DFT (PBEsol) predicts that an Au-for-Si substitution in 4H-silicon carbide (4H structure, hexagonal Si lattice site, charge-neutral, spin moment 3 μB) (remark: from a small supercell, whose images affect the defect strongly) has an Au–C distance to the 3 nearest C neighbors of 2.10 angstrom, a spring constant along the Au–C axis for each of the 3 nearest C atoms of 7.5 eV/Å², an interatomic distance r(Au–C) to the 4th closest C atom of 2.12 angstrom and a bond-stretching force constant k between Au and its 4th closest C atom of 6.9 eV/Å².